[RPBE//rev-vdW-DF2] the reaction CHNH2* → CNH2* + H* on Si-terminated tetragonal WSi2(112) (remark: the surface itself rearranges): activation barrier from the adsorbed reactant = 0.99 eV
[optB88-vdW//rev-vdW-DF2] CH3C(CH2)CH2* dissociation to CH3C(CH)CH2* + H* at the (110) surface of tungsten (remark: the same calculation in rev-vdW-DF2 missed its lab check): activation barrier from the adsorbed reactant = 0.42 eV
[RPBE//rev-vdW-DF2] N2O* dissociation to N2* + O* at the (111) surface of nickel (remark: the reactant is unbound in this method, so this means little): activation barrier from the adsorbed reactant = 0.12 eV
[rev-vdW-DF2] reaction Ru(EtCp)(dmpd)* → Ru(cyclo[C(CHCH3)CHCHCHCH])(dmpd)* + H* on Ru(0001) precovered with 7.5 O per nm², 1.59 nm² cell, dmpd: 2,4-dimethylpentadienyl (remark: this method missed its lab check on clean surfaces' barriers; the barrier may be too high, as the path starts above the reactants' lowest state): activation barrier from the adsorbed reactant = 0.86 eV, energy of the transition state less that on the clean surface, both relative to the gas = 0.58 eV
[r2SCAN+rVV10//rev-vdW-DF2] the reaction cyclo[CH(SiH2)CHCHCHCH]* → (Cp)* + SiH2* on Si-terminated CoSi2(111) (remark: the same calculation in rev-vdW-DF2 missed its lab check): activation barrier from the adsorbed reactant = 0.26 eV
[rev-vdW-DF2] CCHCHCHCCC* dissociation to CCCHCHCCC* + H* at the (110) surface of molybdenum (remark: this method missed its lab check; the barrier may be far too high, as the path may not begin at the reactant's lowest pose): activation barrier from the adsorbed reactant = 0.51 eV
[RPBE//rev-vdW-DF2] the reaction Al(N(CH3)3)* → Al* + N(CH3)3* on Rh(111) precovered with 11.9 AlF per nm², 1.01 nm² cell (remark: the layer rearranges into a higher form than its reference, and a lower one may exist; the search may have missed a lower arrangement of the layer; only an estimate, as no saddle converged; the top lies below the separated reactants or products): activation barrier from the adsorbed reactant = -0.15 eV, reverse activation barrier from the separately adsorbed products = 0.18 eV
[RPBE//rev-vdW-DF2] reaction Al(C2H5)(Cp)* → Al(Cp)* + C2H5* on Al/Ni-terminated NiAl(110): activation barrier from the adsorbed reactant = 0.32 eV
[rev-vdW-DF2] the reaction CH2NH2* → CHNH2* + H* on Si-terminated hexagonal MoSi2(10-11) (remark: this method missed its lab check; the surface itself rearranges): activation barrier from the adsorbed reactant = 0.78 eV
[RPBE//rev-vdW-DF2] reaction cyclo[C(CCH2)CCHCHCH]* → cyclo[CCCHCHCH]* + CH2C* on Si-terminated NiSi2(111): activation barrier from the adsorbed reactant = 1.63 eV
[rev-vdW-DF2] Ta(NH2)(HF)* → Ta(NH2)* + HF* on TaN(10-11) (ε phase, N-term.) (remark: this method missed its lab check; freeing the products takes more than this barrier; a reactant or product has no intact minimum): activation barrier from the adsorbed reactant = 0.21 eV
[rev-vdW-DF2] reaction cyclo[CH(SiH3)CHCHCHCH]* → (Cp)* + SiH3* on Co/Si-terminated CoSi(100) (remark: this method missed its lab check; it probably has a faster way to split): activation barrier from the adsorbed reactant = 0.70 eV, energy of the transition state relative to the gas-phase reactant = -1.42 eV